| Crystal | Space group | Functional | Formation energy [eV/atom] |
|---|---|---|---|
| thulium chromium germanide TmCrGe | Cmcm | DFT-r2SCAN | -0.58 |
| magnesium indium oxide Mg₂InO₄ | P1 | DFT-r2SCAN | -2.25 |
| Sn2Ge2Sb5 | P-3m1 | r2SCAN+rVV10 | 0.03 |
| indium boride In₂B₃ | C2/m | DFT-r2SCAN | 0.04 |